Calculated properties

Dy2Ta3Ge4 in Pnma, no. 62, neutral vacancy on the tantalum sublattice, under tantalum-rich conditions by r²SCAN -> ΔE_f 2.24 eV
Cu2TiTe3 in C2/m, no. 12, neutral vacancy on the copper sublattice, under copper-rich conditions by r²SCAN -> ΔE_f 0.24 eV
AgIrS2 in P21/m, no. 11, neutral vacancy on the iridium sublattice, under iridium-rich conditions by r²SCAN -> ΔE_f 3.01 eV
Sc3GaN in Pm-3m, neutral N vacancy, N-rich by r²SCAN -> ΔE_f 5.46 eV
Cd2SiO4 in Fddd, no. 70, neutral vacancy on the oxygen sublattice, under oxygen-rich conditions by r²SCAN -> ΔE_f 4.90 eV
TiTaO4 in I41md, no. 109, neutral vacancy on the oxygen sublattice, under oxygen-rich conditions by r²SCAN -> ΔE_f 6.65 eV
HfSnO4 in P2/c, neutral Sn vacancy, Sn-rich by r²SCAN -> ΔE_f 11.56 eV
Sc3Hf4N8 in C2/m, no. 12, neutral vacancy on the nitrogen sublattice, under nitrogen-rich conditions by r²SCAN -> ΔE_f 3.04 eV
Ag2HgSnTeSe3 in P1, no. 1, neutral vacancy on the silver sublattice, under silver-rich conditions by r²SCAN+rVV10 -> ΔE_f 0.47 eV